First-principles data

compound & space group & functional & remark & net spin moment [μB per atom] \\
\hline
orthorhombic Pd-Ag compound Pd$_{3}$Ag & Cmmm, orthorhombic & DFT-r2SCAN & the magnetic order is undecided & 0.1 \\
RuAs4 & C2/m & DFT-r2SCAN & - & 0.0 \\
tetragonal copper cadmium fluoride CuCdF$_{4}$ & I4/mcm, tetragonal & r2SCAN+U & - & 0.0 \\
TiNb4Mo3 & R-3m & DFT-PBEsol & - & 0.0 \\